DFT results

crystal & case & method & remark & stable charge with the Fermi level at the VBM of amorphous InGaZnO4 [e] & stable charge with the Fermi level at the CBM of amorphous InGaZnO4 [e] \\
\hline
single oxygen vacancy with an added NH unit near the amorphous SiO$_{2}$/amorphous InGaZnO$_{4}$ heterointerface & 5.6 Å into the amorphous SiO2 from interface 1 & HISS & one site in one model; shallow levels aren't counted & 2 & 0.00 \\